Simulation summary

r2SCAN+rVV10 gives ZrSSe on MoTe2 (remark: unreliable, as it has next to no gap) a binding energy per unit area of 15.9 meV/Å², an interlayer distance d of 3.62 angstrom and a potential step due to the interface dipole of 0.208 eV.
r2SCAN+rVV10 with HSE06 band edges gives tetragonal AuI(001) on a monoclinic As₂Se₃(010) substrate a VBM of AuI relative to As₂Se₃ of 0.430 eV and a CBM of AuI relative to As₂Se₃ of 0.567 eV.
r2SCAN+rVV10 with HSE06 band edges gives Fm-3m TaC(100) on I41/amd ZrSiO4(100) (remark: this method failed a lab check: a barrier's change between two metals on one substrate) an Ec − EF at the interface of 1.59 eV and an EF − Ev at the interface of 4.90 eV.
r2SCAN meta-GGA gives Ti3V2Ge3 in P63/mcm a r2SCAN work of adhesion to Ru(0001) of 3.91 J/m^2.